Simulation summary

According to DFT-PBEsol, rhombohedral indium aluminum nitride In3AlN4 (R3m, no. 160) (using the In3GaN4 cell parameters) has a shear modulus (VRH average) of 60.31 GPa, an E_Hill of 157.6 GPa, a c11 of 228.6 GPa, a c12 of 91.06 GPa, a c13 of 76.79 GPa and a c33 of 276.2 GPa. According to DFT-PBEsol, rhombohedral gallium aluminum phosphide GaAlP2 (R3m, no. 160) has a shear modulus (VRH average) of 49.14 GPa, an E_Hill of 123.8 GPa, a c11 of 160.5 GPa, a c12 of 53.26 GPa and a c13 of 43.61 GPa. According to PBE+D3, zinc-blende ZnSe (F-43m) has a shear modulus (VRH average) of 28.41 GPa, an E_Hill of 74.40 GPa, a c11 of 88.01 GPa, a c12 of 53.51 GPa and a c44 of 39.70 GPa. Measurements on it find a shear modulus of 28.5 GPa (polycrystal), a Young's modulus of 70 GPa (CVD material), a C11 of 87.2 GPa (zinc blende), a C12 of 48.8 GPa (298 K) and a C44 of 44.1 GPa (cubic ZnS structure). According to MACE-MPA-0 (machine-learned potential), trigonal chromium titanium nitride CrTi2N3 (P-3m1, no. 164) has a shear modulus (VRH average) of 131.9 GPa, an E_Hill of 335.2 GPa, a c11 of 429.5 GPa, a c12 of 163.9 GPa, a c13 of 159.4 GPa and a c33 of 372.9 GPa. At the SevenNet-l3i5 (machine-learned potential) level, hexagonal lithium bismuth oxide LiBiO2 (P6_3/mmc, no. 194) shows a shear modulus (VRH average) of 16.09 GPa, an E_Hill of 45.33 GPa, a c11 of 119.4 GPa, a c12 of 55.11 GPa, a c13 of 55.39 GPa and a c33 of 186.5 GPa. At the MACE-MPA-0 (machine-learned potential) level, AgPt2YO4 (I4/mmm) shows a shear modulus (VRH average) of 42.65 GPa, an E_Hill of 118.1 GPa, a c11 of 190.5 GPa, a c12 of 169.5 GPa, a c13 of 93.67 GPa and a c33 of 497.0 GPa. At the DFT-PBEsol level, trigonal cadmium mercury selenide CdHgSe2 (P3m1, no. 156) (remark: doubtful) shows a shear modulus (VRH average) of 13.48 GPa, an E_Hill of 37.20 GPa, a c11 of 70.57 GPa, a c12 of 46.42 GPa, a c13 of 37.02 GPa and a c33 of 81.57 GPa. At the MACE-MPA-0 (machine-learned potential) level, orthorhombic molybdenum iron boride MoFeB2 (Pmc2_1, no. 26) shows a shear modulus (VRH average) of 131.9 GPa, an E_Hill of 336.9 GPa, a ν_H of 0.277, a polycrystalline longitudinal elastic wave velocity v_l of 7.425 km s⁻¹, a v_t (polycrystal) of 4.124 km s⁻¹ and a Debye temperature Θ_D from the average sound velocity of 650.7 K. According to MACE-MPA-0 (machine-learned potential), LuAl3O6 (R3) has a shear modulus (VRH average) of 101.2 GPa, an E_Hill of 258.2 GPa, a c11 of 368.9 GPa, a c12 of 161.2 GPa, a c13 of 97.54 GPa and a c33 of 303.0 GPa. According to PET-OMAD-S (machine-learned potential), rhombohedral CHfN4Ti4 (R3m, no. 160) has a shear modulus (VRH average) of 164.9 GPa, an E_Hill of 406.0 GPa, a c11 of 454.5 GPa, a c12 of 123.5 GPa, a c13 of 168.6 GPa and a c33 of 435.0 GPa. According to PET-OMat-S (machine-learned potential), orthorhombic tantalum tungsten oxide TaWO5 (Amm2, no. 38) has a shear modulus (VRH average) of 74.49 GPa, an E_Hill of 198.7 GPa, a ν_H of 0.334, a polycrystalline longitudinal elastic wave velocity v_l of 6.345 km s⁻¹, a v_t (polycrystal) of 3.168 km s⁻¹ and a Debye temperature Θ_D from the average sound velocity of 436.8 K. According to DFT (LDA), Pb2ZnSe3 (P-3m1) has a shear modulus (VRH average) of 21.58 GPa, an E_Hill of 58.43 GPa, a c11 of 86.94 GPa, a c12 of 57.65 GPa, a c13 of 53.07 GPa and a c33 of 98.70 GPa. According to PET-MAD-S 1.6 (machine-learned potential), SnGe2SiO8 (Immm) has a shear modulus (VRH average) of 129.0 GPa and an E_Hill of 326.8 GPa. According to PET-OMat-S (machine-learned potential), olivine-type lithium iron arsenate (remark: not the ground state) has a shear modulus (VRH average) of 38.07 GPa, an E_Hill of 98.29 GPa, a ν_H of 0.291, a polycrystalline longitudinal elastic wave velocity v_l of 5.608 km s⁻¹, a v_t (polycrystal) of 3.046 km s⁻¹ and a Debye temperature Θ_D from the average sound velocity of 446.2 K. According to SevenNet-0 (machine-learned potential), hexagonal scandium lutetium aluminum oxide Sc2LuAlO6 (P-6m2, no. 187) has a shear modulus (VRH average) of 67.70 GPa, an E_Hill of 178.8 GPa, a c11 of 247.5 GPa, a c12 of 142.2 GPa, a c13 of 110.1 GPa and a c33 of 276.0 GPa. At the SevenNet-l3i5 (machine-learned potential) level, Pb3S2Se (I4/mmm) shows a shear modulus (VRH average) of 18.62 GPa, an E_Hill of 49.66 GPa, a c11 of 79.79 GPa, a c12 of 50.36 GPa, a c13 of 19.48 GPa and a c33 of 109.5 GPa. According to MACE-MPA-0 (machine-learned potential), hexagonal Mg-Mn-Ga compound MgMn6Ga6 (P6/mmm, no. 191) has a shear modulus (VRH average) of 43.55 GPa, an E_Hill of 110.7 GPa, a c11 of 131.6 GPa, a c12 of 58.33 GPa, a c13 of 33.48 GPa and a c33 of 217.7 GPa. At the PET-OMat-S (machine-learned potential) level, rhombohedral BInPSb (R3m, no. 160) shows a shear modulus (VRH average) of 41.87 GPa, an E_Hill of 104.2 GPa, a c11 of 125.6 GPa, a c12 of 35.38 GPa, a c13 of 32.93 GPa and a c33 of 159.3 GPa. According to PET-OMat-S (machine-learned potential), B3 beryllium selenide has a shear modulus (VRH average) of 53.21 GPa, an E_Hill of 128.8 GPa, a c11 of 126.0 GPa, a c12 of 48.32 GPa, a c44 of 65.70 GPa and a ν_H of 0.211. At the PET-OMAD-S (machine-learned potential) level, monoclinic Ag-Cu-Al compound AgCuAl (C2/m, no. 12) shows a shear modulus (VRH average) of 41.62 GPa, an E_Hill of 111.6 GPa, a ν_H of 0.341, a polycrystalline longitudinal elastic wave velocity v_l of 4.745 km s⁻¹, a v_t (polycrystal) of 2.331 km s⁻¹ and a Debye temperature Θ_D from the average sound velocity of 320.8 K. At the r²SCAN+rVV10 level, cubic Mn4N (tetramanganese nitride) (Pm-3m, no. 221) (remark: doubtful) shows a shear modulus (VRH average) of 58.03 GPa, an E_Hill of 148.5 GPa, a c11 of 167.2 GPa, a c12 of 84.64 GPa, a c44 of 72.92 GPa and a ν_H of 0.279. According to PET-MAD-S 1.6 (machine-learned potential), YPb2 (P6/mmm) has a shear modulus (VRH average) of 9.36 GPa, an E_Hill of 26.59 GPa, a c11 of 78.49 GPa, a c12 of 68.42 GPa, a c13 of 38.01 GPa and a c33 of 70.28 GPa. According to DFT-PBE, cubic TlCl (thallium chloride) (F-43m, no. 216) has a shear modulus (VRH average) of 0.54 GPa, an E_Hill of 1.60 GPa, an energy difference ΔE vs. the rock salt (B1) structure of 66.32 meV per atom, a ν_H of 0.479 and a polycrystalline longitudinal elastic wave velocity v_l of 1.780 km s⁻¹. As measured, TlCl (CsCl type, Pm-3m) has a longitudinal speed of sound of 2.271 km/s (298 K, Hill average from single-crystal constants, ultrasonic pulse). As measured, TlCl (Pm-3m) has a shear modulus of 9.2 GPa, a Young's modulus of 25 GPa and a Poisson's ratio of 0.33. At the GFN1-xTB (tight binding) level, Ag3CuCl4 (R-3m) shows a shear modulus (VRH average) of 12.44 GPa, an E_Hill of 35.15 GPa, a c11 of 78.60 GPa, a c12 of 50.65 GPa and a c13 of 68.93 GPa.